- amorphous phase of InGaZnO4 (270 K/ps quench), O atom (of a hydroxyl; neighbours Ga at 1.86 Å (which has 4 O), In at 2.20 Å (5 O); H at 0.967 Å; 0.97 Å from the defect) at interstitial H (charge -1; as a hydroxyl; nearest metals Ga at 2.5 Å, In at 2.7 Å, Zn at 3.0 Å, In at 3.4 Å and In at 3.5 Å): HSE06 ΔSCF on r2SCAN geometries (remark: a learned potential made the glass; it may ionize in a larger cell; metals trap two of the electrons, and in HSE06 such forms are almost never as stable as charge +1; without the cell's charged background, about 0.2 eV higher per unit of positive charge) core-level O 1s binding-energy shift (relative to its element's mean in the defect-free film) 2.14 eV
- a-GaZnO (Ga:Zn = 1:5), O atom (neighbours Zn at 1.82 Å (which has 3 O), Zn at 2.00 Å (4 O), Zn at 2.06 Å (4 O), Zn at 2.16 Å (4 O); 2.46 Å from the defect) at an O vacancy (charge +2; the missing O was bonded to 4 Zn; nearest metals Zn at 2.1 Å, Zn at 2.3 Å, Zn at 2.3 Å, Zn at 2.4 Å and Zn at 2.9 Å): r2SCAN ΔSCF (remark: not checked against measurements; a learned potential made the glass; without the cell's charged background, about 0.2 eV higher per unit of positive charge) core-level O 1s binding-energy shift (relative to its element's mean in the defect-free film) 0.25 eV
- amorphous InGaZnO_x (In/Ga/Zn molar ratio 2/1/1), O atom (neighbours In at 2.09 Å (which has 5 O), In at 2.11 Å (5 O), In at 2.19 Å (6 O); H at 2.28 Å; 2.28 Å from the defect) at an O vacancy holding two H (charge 0; as two H on metals; the missing O was bonded to 1 In, 1 Ga and 1 Zn; nearest metals Zn at 1.5 Å, Ga at 2.0 Å, In at 2.2 Å, Ga at 2.8 Å and Zn at 3.7 Å): HSE06 ΔSCF on r2SCAN geometries (remark: not checked against measurements; a learned potential made the glass) core-level O 1s binding-energy shift (relative to its element's mean in the defect-free film) -0.50 eV
- baddeleyite-type hafnia, C_{O} center, charge +4, on the O site with 3 Hf at 2.04 to 2.14 Å, atom: O with 1 C at 1.31 Å and 3 Hf at 2.22 to 2.59 Å, 1.3 Å from the defect: HSE06 ΔSCF on r2SCAN geometries (remark: such values missed their lab check) core-level O 1s binding-energy shift (relative to the same site in the perfect crystal) 4.16 eV, core-level O 1s binding-energy shift (relative to the mean over O's sites in the perfect crystal) 3.90 eV
- α-cristobalite SiO2(101) with 4.9 Q³ silanols/nm², O atom (in a molecule with no bond to the surface; bonded to C and Si; accepting an H bond from O) of intact adsorbed (3-aminopropyl)triethoxysilane, coverage 0.61 per nm²: PBEsol ΔSCF on r2SCAN+rVV10 geometries (remark: not checked against measurements) core-level O 1s binding-energy shift (relative to O bonded to C and Si in gaseous APTES) 0.48 eV
- α-aluminum oxide [R-3c], Sn_{Al} center, charge +1, atom: O with 3 Al at 1.85 to 2.02 Å and 1 Sn at 1.97 Å, 2.0 Å from the defect: PBEsol ΔSCF on r2SCAN geometries (remark: such values missed their lab check) core-level O 1s binding-energy shift (relative to the perfect crystal) 0.81 eV
- non-crystalline Si3N4 functionalized with NH2 at 4.3 groups/nm² and NH at 4.3 groups/nm², O atom (in C9H10O2Ru; bonded to C, and to Si of the surface) of reacted RuCpEt(CO)2 (inserted into a surface Si-N bond), coverage 0.86 per nm²: r2SCAN ΔSCF on r2SCAN+rVV10 geometries (remark: not checked against measurements; one small patch, and a learned potential made the glass; the surface is metastable, as it has a lower form; other products may be lower) core-level O 1s binding-energy shift (relative to O bonded to C in gaseous RuCpEt(CO)2) -2.78 eV, initial-state part of the O 1s shift (relative to O bonded to C in gaseous RuCpEt(CO)2) -1.77 eV, final-state (screening) part of the O 1s shift (relative to O bonded to C in gaseous RuCpEt(CO)2) -1.01 eV